First-principles data

Crystal & Case & Functional & Remark & ¹⁷O a_iso [MHz] & Principal ¹⁷O hyperfine coupling constant of smallest magnitude [MHz] & ¹⁷O HFC tensor principal value of intermediate magnitude [MHz] & ¹⁷O hyperfine principal value (largest in magnitude) [MHz] \\
\hline
a-Ga-Zn-O (cation ratio Ga:Zn = 5:1) & O atom (neighbours Ga at 1.83 Å (which has 4 O), Ga at 1.88 Å (3 O), Zn at 2.09 Å (4 O); 2.89 Å from the defect) at an O vacancy (charge +1; the missing O was bonded to 3 Ga; nearest metals Ga at 1.6 Å, Ga at 2.3 Å, Ga at 2.5 Å, Ga at 2.9 Å and Ga at 3.3 Å) & r²SCAN & not checked against measurements; a learned potential made the glass; it may ionize in a larger cell; this form is never the stable one in HSE06 & -65.1 & -54.2 & -54.6 & -86.5 \\
amorphous In-Ga-Zn oxide (In:Ga:Zn = 1:4:1) & O atom (neighbours Ga at 1.83 Å (which has 4 O), Zn at 1.97 Å (6 O), In at 2.08 Å (4 O); 3.33 Å from the defect) at an O vacancy (charge +1; the missing O was bonded to 1 In, 1 Ga and 1 Zn; nearest metals In at 2.0 Å, Ga at 2.1 Å, Zn at 2.2 Å, Ga at 3.3 Å and Ga at 3.7 Å) & HSE06 on r2SCAN geometries & not checked against measurements; a learned potential made the glass; this form is never the stable one in HSE06 & -46.0 & -36.5 & -36.9 & -64.6 \\
amorphous Ga2O3 & O atom (neighbours Ga at 1.84 Å (which has 4 O), Ga at 1.91 Å (3 O), Ga at 1.91 Å (5 O); 2.94 Å from the defect) at an O vacancy (charge +1; the missing O was bonded to 3 Ga; nearest metals Ga at 1.7 Å, Ga at 2.3 Å, Ga at 3.1 Å, Ga at 3.3 Å and Ga at 3.6 Å) & r²SCAN & not checked against measurements; a learned potential made the glass; this form is never the stable one in HSE06 & -61.4 & -51.2 & -51.7 & -81.2 \\
a-InGaZnO4 (low density, 4.75 g/cc) & O atom (neighbours Zn at 2.10 Å (which has 4 O), In at 2.15 Å (5 O), In at 2.16 Å (3 O), In at 2.36 Å (6 O); 2.87 Å from the defect) at an O vacancy (charge +1; the missing O was bonded to 2 In and 1 Zn; nearest metals In at 2.0 Å, In at 2.5 Å, Zn at 2.7 Å, Ga at 3.3 Å and In at 3.6 Å) & r²SCAN & not checked against measurements; a learned potential made the glass; this form is never the stable one in HSE06 & -54.2 & -40.6 & -40.8 & -81.2 \\
amorphous indium gallium zinc oxide with an atomic ratio of In:Ga:Zn = 1:3:2 & O atom (neighbours Ga at 1.84 Å (which has 4 O), In at 2.12 Å (5 O), In at 2.30 Å (5 O); 2.86 Å from the defect) at an O vacancy (charge +1; the missing O was bonded to 2 In, 1 Ga and 1 Zn; nearest metals In at 1.7 Å, Ga at 1.8 Å, Zn at 2.6 Å, In at 2.6 Å and Ga at 3.7 Å) & LAK on r2SCAN geometries & not checked against measurements; a learned potential made the glass; this form is never the stable one in HSE06 & -37.1 & -26.3 & -26.9 & -58.2 \\
amorphous indium gallium zinc oxide with an atomic ratio of In:Ga:Zn = 1:3:6 & O atom (neighbours Zn at 1.88 Å (which has 3 O), Zn at 1.96 Å (4 O), Zn at 2.03 Å (4 O), Zn at 2.08 Å (4 O); 2.53 Å from the defect) with the most spin in its sphere at interstitial H (charge 0; as H on metal; nearest metals Zn at 1.7 Å, Zn at 1.7 Å, Zn at 2.8 Å, Zn at 3.0 Å and Zn at 3.1 Å) & HSE06 on r2SCAN geometries & a learned potential made the glass; the structure isn't a minimum in HSE06; this form is never the stable one in HSE06 & -19.0 & 37.0 & 38.0 & -131 \\
amorphous In-Ga-Zn oxide (In:Ga:Zn = 2:1:3) & O atom (neighbours Ga at 1.86 Å (which has 3 O), Zn at 2.02 Å (5 O), In at 2.39 Å (6 O), In at 2.41 Å (6 O); 2.91 Å from the defect) at an O vacancy (charge +1; the missing O was bonded to 1 In, 1 Ga and 2 Zn; nearest metals Ga at 1.8 Å, Zn at 2.2 Å, Zn at 2.3 Å, In at 2.5 Å and Zn at 3.5 Å) & LAK on r2SCAN geometries & not checked against measurements; a learned potential made the glass; this form is never the stable one in HSE06 & -38.7 & -27.7 & -28.0 & -60.5 \\
a-In-Zn-O (cation ratio In:Zn = 1:2) & O atom (neighbours Zn at 1.95 Å (which has 4 O), Zn at 1.95 Å (3 O), Zn at 2.07 Å (4 O), In at 2.09 Å (5 O); 2.42 Å from the defect) at interstitial H (charge 0; as H on metal; nearest metals Zn at 1.7 Å, Zn at 1.8 Å, In at 2.8 Å, Zn at 2.9 Å and Zn at 3.3 Å) & r²SCAN & a learned potential made the glass; the structure isn't a minimum in HSE06; this form is never the stable one in HSE06 & -19.2 & -2.6 & -3.0 & -51.8 \\
amorphous In-Zn oxide (In:Zn = 5:1) & O atom (neighbours In at 2.05 Å (which has 5 O), In at 2.20 Å (5 O), In at 2.23 Å (6 O); 2.36 Å from the defect) at an O vacancy (charge +1; the missing O was bonded to 3 In; nearest metals In at 1.9 Å, In at 2.0 Å, In at 2.1 Å, In at 3.5 Å and In at 3.8 Å) & LAK on r2SCAN geometries & not checked against measurements; a learned potential made the glass; it may ionize in a larger cell; this form is never the stable one in HSE06 & -57.6 & -50.5 & -50.8 & -71.4 \\
a-In-Ga-O (cation ratio In:Ga = 1:5) & O atom (neighbours Ga at 1.77 Å (which has 3 O), Ga at 1.78 Å (4 O); 2.85 Å from the defect) at an O vacancy holding two H (charge +1; as H2; the missing O was bonded to 1 In and 2 Ga; nearest metals Ga at 1.9 Å, Ga at 2.2 Å, In at 2.4 Å, Ga at 3.3 Å and Ga at 3.6 Å) & HSE06 on r2SCAN geometries & not checked against measurements; a learned potential made the glass; this form is never the stable one in HSE06 & -23.7 & -10.2 & -10.9 & -49.9 \\
a-Ga-Zn-O (cation ratio Ga:Zn = 2:1) & O atom (neighbours Ga at 1.85 Å (which has 4 O), Ga at 1.87 Å (4 O), Zn at 1.94 Å (4 O); 5.59 Å from the defect) at an O vacancy holding one H (charge 0; as H on metal; the missing O was bonded to 2 Ga and 2 Zn; nearest metals Zn at 1.7 Å, Ga at 2.1 Å, Zn at 2.4 Å, Ga at 2.5 Å and Ga at 3.5 Å) & r²SCAN & not checked against measurements; a learned potential made the glass; this form is never the stable one in HSE06 & -104 & -93.0 & -94.0 & -126 \\
amorphous indium gallium zinc oxide with an atomic ratio of In:Ga:Zn = 1:1:2 & O atom (neighbours Zn at 1.99 Å (which has 4 O), Ga at 2.00 Å (4 O), Zn at 2.09 Å (4 O), In at 2.17 Å (4 O); 2.26 Å from the defect) at an O vacancy (charge +1; the missing O was bonded to 2 In and 1 Ga; nearest metals Ga at 1.8 Å, In at 2.2 Å, In at 2.2 Å, Ga at 3.3 Å and Ga at 3.5 Å) & LAK on r2SCAN geometries & not checked against measurements; a learned potential made the glass; it may ionize in a larger cell; this form is never the stable one in HSE06 & -87.0 & -77.0 & -78.0 & -107 \\
a-In-Ga-O (cation ratio In:Ga = 1:1) & O atom (neighbours Ga at 1.83 Å (which has 3 O), In at 2.15 Å (5 O), In at 2.20 Å (6 O); 2.89 Å from the defect) at an O vacancy (charge +1; the missing O was bonded to 3 Ga; nearest metals Ga at 1.9 Å, Ga at 2.2 Å, Ga at 2.2 Å, Ga at 3.3 Å and In at 3.3 Å) & r²SCAN & not checked against measurements; a learned potential made the glass; it may ionize in a larger cell; this form is never the stable one in HSE06 & -52.9 & -45.0 & -45.5 & -68.3 \\
amorphous In-Ga-Zn oxide (In:Ga:Zn = 3:2:1) & O atom (neighbours Ga at 1.84 Å (which has 4 O), In at 2.15 Å (6 O), In at 2.22 Å (4 O); 5.13 Å from the defect) at an O vacancy (charge +1; the missing O was bonded to 1 In, 1 Ga and 1 Zn; nearest metals Zn at 2.1 Å, In at 2.4 Å, Ga at 2.4 Å, Ga at 2.6 Å and Zn at 3.2 Å) & LAK on r2SCAN geometries & not checked against measurements; a learned potential made the glass; this form is never the stable one in HSE06 & -43.3 & -29.5 & -30.0 & -70.5 \\
a-In-Zn-O (cation ratio In:Zn = 1:3) & O atom (neighbours Zn at 1.92 Å (which has 4 O), Zn at 1.94 Å (4 O), In at 2.05 Å (3 O); 2.83 Å from the defect) at an O vacancy (charge +1; the missing O was bonded to 2 In and 2 Zn; nearest metals In at 1.8 Å, In at 2.3 Å, Zn at 2.5 Å, Zn at 2.9 Å and Zn at 2.9 Å) & HSE06 on r2SCAN geometries & not checked against measurements; a learned potential made the glass; it may ionize in a larger cell; this form is never the stable one in HSE06 & -72.0 & -51.0 & -52.0 & -111 \\
amorphous indium gallium zinc oxide with an atomic ratio of In:Ga:Zn = 3:1:1 & O atom (neighbours Zn at 1.94 Å (which has 4 O), Zn at 2.00 Å (4 O), In at 2.11 Å (4 O); 3.22 Å from the defect) at an O vacancy (charge +1; the missing O was bonded to 2 In and 2 Zn; nearest metals Zn at 1.7 Å, In at 2.1 Å, Zn at 2.3 Å, In at 2.4 Å and In at 3.8 Å) & r²SCAN & not checked against measurements; a learned potential made the glass; it may ionize in a larger cell; this form is never the stable one in HSE06 & -72.0 & -55.0 & -56.0 & -104 \\